Simulation summary

[HSE06@PBE] cubic cadmium sulphide in F-43m, no. 216: calculated smallest direct gap = 1.918 eV; vs experimental value: band gap = 2.42 eV (sphalerite, 298 K)
[GGA-PBEsol] ScNi6C2TeS in Pm: volume = 13.2 Å³/atom
[GGA-PBE] face-centered cubic platinum: density of states within about 0.2 eV of the Fermi level = 1.875 states/eV per atom, mean Fermi velocity = 4.117 10⁵ m/s
[r²SCAN] In2AsP in P3m1: volume = 27.1 Å³/atom
[GGA-PBE] Hf4CN in Cmmm, (010) surface, 15.2 Å film: work function = 3.46 eV
[revPBE] rock-salt PbSe in Fm-3m, (110) surface, 8.6 Å film: ionization energy = 4.35 eV
[GGA-PBEsol] TaGeSi in C2, (001) surface, 6.7 Å film: surface energy = 2.28 J/m2
[LDA] CSi2O6 in C2, neutral Si vacancy, 36-atom cell: net spin moment of the cell = 3.999 μB, largest spin moment on one atom = 0.736 μB
[GGA-PBEsol] Cu3Se2 in Cm, no. 8, neutral Se vacancy, cell size N_atoms = 30: mean outward shift of the defect site's first shell of neighbours = 0.136 Å, largest shift of a host atom = 0.442 Å
[r2SCAN+rVV10] NiMnCl4, atomically thin sheet: largest spin moment on one atom = 4.397 μB
[HSE06@PBE] ZnCdMgS3 in Cmc2_1, no. 36: calculated band gap = 2.87 eV
[GGA-PBE] Li4MnFe3As4O16 in Pm (remark: not the ground state): density = 4.117 g/cm³, mean distance to the nearest neighbour = 1.829 Å, lattice constant a = 4.938 Å, lattice constant b = 6.137 Å, lattice constant c = 10.73 Å, β of the conventional cell = 90.09 °
[GGA-PBEsol] PdSe (palladium(II) selenide) in P6_3/mmc, no. 194, (11-20) slab, film 3.9 angstroms in thickness: work function = 4.79 eV
[GGA-PBEsol] ZnMg2O3 in P-3m1, no. 164, neutral Zn vacancy, cell size N_atoms = 24: mean outward shift of the defect site's first shell of neighbours = 0.084 Å, largest shift of a host atom = 0.097 Å
[PET-OMat-S (machine-learned potential)] ordered TaMoAs0.5P1.5 in Cm, no. 8, (010) slab, film 6.6 angstroms in thickness: surface energy = 2.23 J/m2
[GGA-PBEsol] CoPtFeMn in P4mm, no. 99: density of states within about 0.2 eV of the Fermi level = 0.840 states/eV per atom, spin polarisation near the Fermi level = -34.30 %, largest spin moment on one atom = 3.269 μB